First-principles data

crystal; symmetry; system; theory; remark; result
In-Ga-O in the amorphous phase (In:Ga at. ratio 2:1); -; "O atom (bonded to 3 In and 1 Ga; 3.03 Å from the defect) at an O vacancy holding two H (charge +2; as one H on metal and a hydroxyl; the missing O was bonded to 2 In and 2 Ga; nearest metals Ga at 1.8 Å, Ga at 1.9 Å, In at 2.7 Å, In at 3.2 Å and Ga at 3.5 Å)"; LAK on r²SCAN geometries; "such values missed their lab check; a learned potential made the glass; includes a lasting rearrangement of the glass"; ¹⁷O quadrupole coupling C_Q (eQV_zz/h) 1.36 MHz
Cl-terminated Si(100)-(2×1) (one Cl per dimer atom); -; one impact of a neutral 5 eV F atom, straight down the normal, aimed 1.91 Å off the Si atom sitting 1.2 Å below the top and 0.14 Å off the Si atom sitting 2.5 Å below the top, slab at 0 K; r²SCAN+rVV10 on r²SCAN geometries; "not checked against measurements; one trajectory, not a mean"; lasting energy change of the relaxed slab holding the F and whatever left it, at rest, relative to the untouched slab and the free projectile -2.42 eV
S on Si's site near the interface of pseudomorphic Si0.75Ge0.25 on Si(001); -; distance from interface 1 into the Si0.75Ge0.25: 3.3 Å; HSE06 hybrid DFT; "one site in one model; shallow levels aren't counted"; "equilibrium trap charge state with the Fermi level at Ev of Si0.75Ge0.25 2 e; charge state with the lowest formation energy for EF at the CBM of Si0.75Ge0.25 0.00 e"
amorphous SiOₓ with x = 1.5 (modelled as Si44O66); -; reaction Si-Si + H2 → Si-H + H-Si of one molecule with one Si-Si bond, at one 2.36 Å bond picked for a low transition state and for a low product, with the attacked Si bonded to 2 O and 2 Si, and the leaving Si to 2 O and 2 Si at angles of 100°, 101° and 108° to the bond; r²SCAN+rVV10; "barely checked against measurements; the glass is a bond-switching model; other bonds change too; probably about 0.2 eV too low, to judge by coupled cluster on molecules; the highest of 2 saddles"; "relative TS energy ΔETS (w.r.t. the gas-phase reactant and guest-free glass) 1.76 eV; activation barrier ΔE‡ referenced to the molecule's most stable precursor state at the bond 1.43 eV"
hexagonal GaN; -; complex formed by Ga-site Sc and Ga-site Li, total magnetic moment 2 μB for q = 0 and 1 μB for q = -1; HISS; "the spin is unsure; this method missed its lab check"; "(-1/0) charge transition level above the VBM 1.00 eV; (-1/0) charge transition level below the CBM 3.05 eV"
free-standing (001) slab of tetragonal (P42/nmc) ZrO2 with 6 cation layers; -; Miller indices referred to a 3.6 × 3.6 × 5.2 Å cell, 2 HCl adsorbed per 26 Å² surface cell on each side; r²SCAN on r²SCAN+rVV10 geometries; "not checked against measurements; the bare film is only metastable"; integral adsorption energy per HCl, starting from the uncovered film (negative for exothermic uptake) -1.246 eV
copper diffusion along the (10-11)[1-210] symmetric tilt grain boundary in hexagonal close-packed ruthenium; -; -; RPBE; the same calculation in r2SCAN missed its lab check; solute segregation energy from the preferred site in bulk ruthenium (negative for binding) -0.47 eV
bulk crystalline Al2O3; R-3c; etch reaction 1/2 Al2O3(s) + 3 HCl(g) + CH3CN(g) → AlCl3(CH3CN)(g) + 1.5 H2O(g); RPBE//r²SCAN+rVV10; only r2SCAN+rVV10 has a lab check's verdict; overall energy of reaction per atom etched -0.51 eV
interstitial In near the a-SiO2/a-InGaZnO4 interface (model 2); -; 5.1 Å into the amorphous InGaZnO4 from interface 1, bonded to 5 O at charge +3; HSE06 hybrid DFT; "one site in one model; shallow levels aren't counted; includes a wider rearrangement of the stack; the defect moves or rebonds away from this site"; stable charge state across the a-InGaZnO4 band gap 3 e
the aqueous equilibrium [WO3(C2H4NO2)(OH)]²⁻ + C2H5NO2 ⇌ [WO3(C2H4NO2)2]²⁻ + H2O; -; ligand, in any protonation state: glycinate; LC-ωPBE-D3(BJ)/SMD//B3LYP-D4 with no outer waters; not checked against measurements, and ωB97M-V/SMD's mean absolute error on binding constants is 9.3 log units; log_10 K (25 °C) 3.5
wurtzite AlN; -; complex formed by Al-site Y and Al-site Be, charge 0, spin 1/2, about C1 symmetry, nucleus: Y with 5 N at 2.13 to 2.87 Å, part of the defect, 2.19 Å from the atom with the most spin; HSE06 hybrid DFT; -; "net spin within the atom's Voronoi cell 0.056 electrons; local s-channel spin population (PAW-sphere projection) 0.006 electrons; integrated p spin density inside the atomic PAW sphere 0.060 electrons; d contribution to the site's PAW-sphere spin magnetisation 0.066 electrons; f-projected spin magnetization within the atom's PAW sphere 0.008 electrons"
near-interfacial C-site Si in the SiO2/4H-SiC(1-100) system; -; 2.1 Å inside the 4H-SiC as measured from interface 2, site with 4 bonds to Si; HISS; "one site in one model; includes a wider rearrangement of the stack; its rebonding leaves an atom further out short of a bond; not converged with the cell's size; its depth differs with its charge; the same calculation in HSE06 missed its lab check"; thermodynamic transition level ε(+4/+2) relative to the 4H-SiC valence band maximum 0.37 eV